Computed values

Formula	Space group	Case	Theory	Remark	Result	measured
wurtzite LiF	P63mc	S substituting for F, 1 in 18	r2SCAN+D3(BJ)	-	cell spin magnetic moment 1 μB; maximum local spin moment 0.459 μB	-
trigonal Pb3C2Ge(11-20) surface	P3m1	4.0 Å thick film	PET-MAD-S 1.6 (machine-learned potential)	-	surface energy σ 0.61 J/m^2	-
rhombohedral RuNi(11-20) surface	R-3m	5.2 Å thick film	DFT-r2SCAN	-	surface energy σ 2.77 J/m^2	-
β-tin elemental silicon(001) surface	-	4.6 Å thick film	DFT-r2SCAN	doubtful: it includes the strain energy of another functional's geometry	surface energy σ 0.87 J/m^2	Si (Fd-3m): surface energy = 1.24 J/m²